aluminium oxide (R-3), (11-20) surface plane, film thickness 7.3 Å
functional: PBE+D3(BJ)
remark: doubtful: it includes the strain energy of another functional's geometry
surface energy: 2.06 J m⁻²
lab value: Al2O3 (phase not stated): mean surface energy = 0.905 J/m² (face)

ordered Al0.25Ga0.75P (P-43m)
functional: MACE-MPA-0 (machine-learned potential)
ω_max(Γ) of the simulation cell: 408.3 cm⁻¹
mixing enthalpy with respect to F-43m GaP and F-43m AlP: 2.757 meV/atom

ordered Pd2Ge0.5Si0.5 (P-6), Ga dopant on a Ge site (site 3 of 3), 1-in-6 replacement
functional: r2SCAN
remark: doubtful: it includes the strain energy of another functional's geometry
substitution energy: -0.37 eV

Ni2 Th1 (Fd-3m), neutral Th vacancy, 24-atom supercell
functional: LDA
DOS within ~0.4 eV of E_F: 0.760 states/eV per atom

ordered W0.5Mo0.5Te2, two-dimensional (2D) nanosheet
functional: HSE06@PBE
calculated band gap: 1.62 eV

Cl3 F12 I1 (Cm)
functional: LDA
remark: doubtful: it includes the strain energy of another functional's geometry
mixing enthalpy with respect to Cmc21 IF3 and Cmc21 ClF3: 11.93 meV/atom

Hf1 O8 Ti1 V2 (Pm)
functional: revTPSS
calculated band gap: 0.32 eV

In1 O7 Sc1 Si2 (C2)
functional: HSEsol
calculated largest spacing between adjacent energy levels near the Fermi level: 5.376 eV
calculated gap between the highest occupied and lowest unoccupied levels: 5.376 eV

sillimanite (Al2SiO5), neutral antisite Si on the Al sublattice (6-fold site), pure-element reservoirs, 32-atom supercell
functional: LDA
remark: doubtful: it includes the strain energy of another functional's geometry
E_form: 4.96 eV

Ag1 Ir2 Mn9 N3 (P-3m1)
functional: PBE+rVV10L
net magnetic moment μ: 1.84 μ_B/atom

zincblende gallium(III) arsenide, (110) surface plane, film thickness 8.1 Å
functional: PBEsol
ionisation energy: 4.93 eV
lab value: ionisation energy = 5.47 eV ((110) face, 300 K, photoelectric threshold)

Cl2 Cu1 Na1 (P3m1)
functional: PBE
elastic constant C33: 48.95 GPa
elastic constant C44: 0.46 GPa
Poisson's ratio ν_H in the Hill approximation: 0.445

Ta3NbV2N6 (P321)
functional: PBE
remark: doubtful
DOS within ~0.4 eV of E_F: 0.214 states/eV per atom

Au2 Sc1 (I4/mmm), (001) surface plane, film thickness 17.6 Å
functional: PBE
vacuum work function: 4.80 eV

CsCl-type PdIn, (110) surface plane, film thickness 6.9 Å
functional: PBEsol
surface energy: 0.95 J m⁻²

N2 Nb1 V1 (Cmc21), (110) surface plane, film thickness 7.9 Å
functional: LDA
vacuum work function: 3.23 eV